Simulation summary

* rhombohedral ordered MgS0.5Se0.5 (space group R-3m): HSE06+BSE refractive index at 589 nm with excitons 2.639
* cubic ZnS, +1.5% [110]/[001] shear strain: HSE06+BSE refractive index at 589 nm with excitons 2.605; vs experiment: unstrained ZnS (β, F-43m): refractive index 2.3 (300 K)
* triclinic Al1 Cd1 Ga3 O8 Zn1 (space group P-1): HSE06+BSE refractive index at 589 nm with excitons 2.017
* BaSr2ZnSi2O8 (space group P-3m1), -2.25% biaxial strain in the (11-20) plane: HSE06+BSE refractive index at 589 nm with excitons 1.908
* trigonal C6 Ge1 Si5 (space group P3m1), same cell size and shape as SnSi5C6: G0W0+BSE refractive index at 589 nm with excitons 2.666
* orthorhombic ordered In0.5Ga0.5S (space group Pmn21), ε_[010] = -1.6%, uniaxial: HSE06+BSE refractive index at 589 nm with excitons 3.217
* trigonal Al1 C1 N1 Si1 (space group P3m1), under biaxial strain of +3% in the (11-20) plane: HSE06+BSE refractive index at 589 nm with excitons 2.573
* monoclinic ordered Sc0.5Al0.5N (space group C2/m): HSE06+BSE refractive index at 589 nm with excitons 2.535
* tetragonal BaGaAlSe4 (barium gallium aluminum selenide) (space group P4/nbm), under biaxial strain of -0.75% in the (001) plane: HSE06+BSE refractive index at 589 nm with excitons 2.612
* cubic ordered RbCl0.25Br0.75 (space group Pm-3m), ε_[110] = -2.4%, uniaxial: HSE06+BSE refractive index at 589 nm with excitons 1.762
* Mg6SiO8 (space group Fm-3m): HSE06+BSE refractive index at 589 nm with excitons 1.773
* LaYO3 (space group P-3m1), at 7.5 GPa: G0W0+BSE refractive index at 589 nm with excitons 2.173
* trigonal Sc3InO6 (scandium indium oxide) (space group P-3m1): G0W0+BSE refractive index at 589 nm with excitons 2.053
* trigonal Sc2InAl3N6 (scandium indium aluminum nitride) (space group P-3m1): HSE06+BSE refractive index at 589 nm with excitons 2.739
* monoclinic Ca1 Hf1 O6 Pb1 Zr1 (space group Cm): HSE06+BSE refractive index at 589 nm with excitons 2.428
* AlBN2 (space group Pmc21): HSE06+BSE refractive index at 589 nm with excitons 2.276
* trigonal CsK2Br3 (cesium potassium bromide) (space group P-3m1): HSE06+BSE refractive index at 589 nm with excitons 1.811
* monoclinic BaSr2CaS4 (barium strontium calcium sulfide) (space group P2/m): HSE06+BSE refractive index at 589 nm with excitons 2.392
* SiGeN2O (space group P1), +0.75% biaxial strain in the (001) plane: HSE06+BSE refractive index at 589 nm with excitons 2.005
* tetragonal BaZrO3 (barium zirconium oxide) (space group I4/mcm): HSE06+BSE refractive index at 589 nm with excitons 2.238
* monoclinic Ba1 O8 P2 Si1 (space group C2/m), ε_[010] = -2%, uniaxial: HSE06+BSE refractive index at 589 nm with excitons 1.727
* ilmenite-type ZnGeO3 (space group R-3), under biaxial strain of +2.4% in the (0001) plane: HSE06+BSE refractive index at 589 nm with excitons 2.039
* cubic Al1 B3 N4 (space group P-43m), -1.5% strain along [110], no Poisson relaxation: HSE06+BSE refractive index at 589 nm with excitons 2.192
* trigonal MgZn2S3 (magnesium zinc sulfide) (space group P3m1), under 1 GPa pressure: HSE06+BSE refractive index at 589 nm with excitons 2.470
* ZnGa2O4 spinel, ε_[110] = +3%, uniaxial: HSE06+BSE refractive index at 589 nm with excitons 1.977; vs experiment: unstrained ZnGa2O4 (spinel, Fd-3m): refractive index 1.948 (single crystal, at 600 nm, ellipsometry)
* GaAlN2 (space group P4/nmm), at 2 GPa: HSE06+BSE refractive index at 589 nm with excitons 2.468
* orthorhombic Ag1 H2 I4 Rb1 (space group I222): HSE06+BSE refractive index at 589 nm with excitons 2.258
* orthorhombic Ge1 O4 Sr2 (space group Fddd): HSE06+BSE refractive index at 589 nm with excitons 1.836
* orthorhombic Al2 B2 Ga1 N5 (space group Imm2): HSE06+BSE refractive index at 589 nm with excitons 2.206
* hexagonal KLuO2 (potassium lutetium oxide) (space group P63/mmc): HSE06+BSE refractive index at 589 nm with excitons 1.974
* ilmenite-type MgGeO3: HSE06+BSE refractive index at 589 nm with excitons 1.931; vs experiment: MgGeO3 (phase not stated): refractive index 1.741 (at 589 nm, least principal value)
* hexagonal H1 I1 O1 Sr1 (space group P63mc), -3% (0001) biaxial strain, out-of-plane dimension fixed: HSE06+BSE refractive index at 589 nm with excitons 2.040